Computed values

Formula; Symmetry; Functional; Optical permittivity ε_opt; ε0 − ε∞; Optical index n; Double refraction; Normal-incidence reflectance below the band gap; Electronic polarizability αe [Å³ per formula unit]
Y₂Sc₄S₉; P-3c1; r2SCAN meta-GGA; 6.73; 12.2; 2.59; 0.012; 0.197; 53.0
Ca₃Zr₂SnN₆; C2/m; r2SCAN meta-GGA; 7.81; 39.8; 2.79; 0.345; 0.224; 26.4